Task: estimate the DFT-r2SCAN result for milotaite (PdSbSe).
Answer: electronic DOS in a window of about ±0.4 eV centered on the Fermi energy 0.399 states/eV per atom

Task: estimate the r2SCAN+rVV10 result for Ti6TaAl5 (space group P2/m).
Answer: electronic DOS in a window of about ±0.4 eV centered on the Fermi energy 0.772 states/eV per atom

Q: What does DFT-r2SCAN give for Hf3Ti5C4S2O2 (space group Pm)?
A: The electronic DOS in a window of about ±0.4 eV centered on the Fermi energy is 0.361 states/eV per atom.

Q: What does DFT (LDA) give for HfZr7C4O (space group R3m)?
A: The electronic DOS in a window of about ±0.4 eV centered on the Fermi energy is 0.406 states/eV per atom.

Q: What does DFT-r2SCAN give for SnVF5 (space group Immm) (ferromagnetic order)?
A: The electronic DOS in a window of about ±0.4 eV centered on the Fermi energy is 0.396 states/eV per atom and the spin polarization near the Fermi level is 100 %.

Q: What does LDA+U give for Ba3SrFe2Se9 (space group P3m1) (remark: not the ground state)?
A: The electronic DOS in a window of about ±0.4 eV centered on the Fermi energy is 0.461 states/eV per atom and the largest single-site spin moment (m_max) is 3.484 μB.

Task: estimate the DFT-PBEsol result for Al3B4N6As (space group R3m) (+1.6% biaxial strain parallel to (0001), zero out-of-plane strain).
Answer: electronic DOS in a window of about ±0.4 eV centered on the Fermi energy 0.059 states/eV per atom, E(ε) − E(0) 7.057 meV atom⁻¹ and mean in-plane stress σ∥ (positive = tensile) 7.500 GPa

Q: What does DFT-HSE06 give for tritungsten carbide (W3C) (space group Pnma)?
A: The electronic DOS in a window of about ±0.4 eV centered on the Fermi energy is 0.282 states/eV per atom.

Task: estimate the OFR2 result for Y3Ni4Ge4 (space group Immm).
Answer: electronic DOS in a window of about ±0.4 eV centered on the Fermi energy 0.594 states/eV per atom

Task: estimate the optB86b-vdW result for Cu2CdGeTe4 (space group P1).
Answer: electronic DOS in a window of about ±0.4 eV centered on the Fermi energy 0.369 states/eV per atom

Task: estimate the DFT-PBEsol result for CrSn2O6 (space group P42/mnm) (uniaxial strain ε = -0.8% along [110]).
Answer: electronic DOS in a window of about ±0.4 eV centered on the Fermi energy 0.254 states/eV per atom, spin polarization near the Fermi level 99.97 %, largest single-site spin moment (m_max) 1.976 μB, E(ε) − E(0) 0.917 meV atom⁻¹ and σ (uniaxial, tension positive) -2.927 GPa

Q: What does rev-vdW-DF2 give for Sn4S2OSe3Te2 (space group Pm)?
A: The electronic DOS in a window of about ±0.4 eV centered on the Fermi energy is 0.307 states/eV per atom.

Q: What does r2SCAN+rVV10 give for Hf3ZrSe3Te5 (space group P3m1) (at 4 gigapascals)?
A: The electronic DOS in a window of about ±0.4 eV centered on the Fermi energy is 0.221 states/eV per atom.

Task: estimate the TM result for Ti6NbAl5 (space group P2/m) (shear strain of +3% between the [100] and [010] directions).
Answer: electronic DOS in a window of about ±0.4 eV centered on the Fermi energy 0.827 states/eV per atom

Q: What does DFT-r2SCAN give for Ti6C2O (space group P42/mnm)?
A: The electronic DOS in a window of about ±0.4 eV centered on the Fermi energy is 0.527 states/eV per atom.

Q: What does DFT-r2SCAN give for Cr3Zn3O8 (space group R-3m) (with the lattice vectors of Mo3Zn3O8)?
A: The electronic DOS in a window of about ±0.4 eV centered on the Fermi energy is 0.456 states/eV per atom, the spin polarization near the Fermi level is 99.95 % and the largest single-site spin moment (m_max) is 2.609 μB.